DFT-r2SCAN predicts that As on Si's site next to Mg on Si's site in alpha-quartz SiO2 (P3221) (charge -1) has a Bader charge of one O atom 0.8 Å from the defect center of -1.15 e, a Bader charge of one O atom 2.3 Å from the defect center of -1.58 e, a Bader charge of one O atom 2.4 Å from the defect center of -1.36 e, a Bader charge of one O atom 2.8 Å from the defect center (lower value of the 2 types at that distance) of -1.58 e, a q_Bader(O) for one atom 2.8 Å from the defect center (higher of 2 distinct values at this distance) of -1.36 e and a Bader charge of one O atom 3.0 Å from the defect center (lower value of the 2 types at that distance) of -1.58 e.
DFT-r2SCAN predicts that an As substitutional on O (As_O) in baddeleyite-type HfO2 (charge -1, on the O site with 3 Hf at 2.04 to 2.14 Å, atom: O with 3 Hf at 2.08 to 2.18 Å and 1 O at 2.64 Å, 2.7 Å from the defect) has a ground-state Bader charge of O of -1.30 e and a change in O Bader charge relative to the perfect crystal of -0.01 e.